{"compound": "tetragonal RbFeAs", "space_group": "P4/nmm, tetragonal", "method": "r2SCAN", "calculated density [g/cm3]": 3.63, "energy relative to competing phases [meV/atom]": 37, "cohesive energy [eV/atom]": 3.10, "total density of states (TDOS) at E_F [per eV per atom]": 0.68}
{"compound": "cubic GdPdPt4", "space_group": "F-43m, cubic", "method": "r2SCAN", "calculated band-gap energy [eV]": 0.00}